Q: What does MACE-MPA-0 (machine-learned potential) give for Nb3W4Mo (space group P4mm)?
A: The average volume per atom is 16.8 Å³ per atom.

Q: What does r2SCAN+SOC give for CaPtPdGa2 (space group P4/nmm, No. 129)?
A: The average volume per atom is 18.6 Å³ per atom.

Task: estimate the PET-MAD-S 1.6 (machine-learned potential) result for Zr3CP (space group Cmcm, No. 63).
Answer: average volume per atom 16.6 Å³ per atom

Q: What does MACE-MPA-0 (machine-learned potential) give for GeTe2 (space group I-42d, No. 122) (remark: doubtful: it relaxed to a cell whose proportions differ from the given one's by over 8%)?
A: The average volume per atom is 35.2 Å³ per atom.